First-principles data

- the gas-phase dissociative electron attachment e⁻ + GeHMe2Cl → GeMe2Cl + H⁻: PBE0-D3(BJ)//ωB97X-D3(BJ) (remark: not checked against measurements) E<sub>th</sub> (thermochemical, 0 K) 2.81 eV
- methylated amorphous SiO2 (a model of SiOCH), with 2.8 Si-CH3 and 1.4 OH per nm², carrying the product of O-H* + Ru(C6H6)(chd) → O-Ru(C6H6)(chd·H)*, reaction Ru(C6H6)(chd·H)* + H2 → Ru(chd·H)(H2)* + C6H6 (with further changes of bonds), supercell area of 1.45 nm²: HSE06-D3(BJ)//r2SCAN+rVV10 (remark: not checked against measurements; one patch of a glass that a learned potential made; other bonds change too; the slab may have a lower form) reaction energy from the separated reactants to the adsorbed products 0.60 eV, reaction energy to the fully separated products, referenced to the separated reactants 1.16 eV, product desorption energy 0.56 eV